Within HSE06@PBE, Ca6CP2Te [P4/mmm] is found to have a calculated electronic band gap of 0.57 eV.
antiperovskite CSc₃Sn was studied in PBEsol+SOC, where its D(E) averaged from about 0.2 eV below to about 0.2 eV above E_F equals 0.486 states/eV per atom.
Within GFN1-xTB (tight binding), wurtzite Si₀.₅Ge₀.₅ (-2.4% biaxial strain in (0001), no Poisson relaxation) is found to have a lowest ω_opt(Γ) (< 0 if imaginary) of 55.88 cm^-1.
tetragonal O₂PbSeZr [P4/mmm] was studied in PBE, where its V/N equals 19.2 A^3/atom.
Within PET-OMat-S (machine-learned potential), monoclinic Cl₂MgP₂Ti₂ [Cm] is found to have a lowest ω_opt(Γ) (< 0 if imaginary) of 89.41 cm^-1.
Within PBEsol, monoclinic Ge₃O₇Zn [C2] is found to have a calculated direct band gap of 2.199 eV.
Within PW91, cubic Si₂Ti [Fm3̄m] is found to have a total DOS at the Fermi energy of 1.368 states/eV per atom and a mean carrier speed at the Fermi energy of 3.128 10⁵ m/s.
trigonal ordered MoSSe₀.₅Te₀.₅ [P3m1] was studied in PET-MAD-S 1.6+D3(BJ) (machine-learned potential), where its lowest ω_opt(Γ) (< 0 if imaginary) equals 29.67 cm^-1.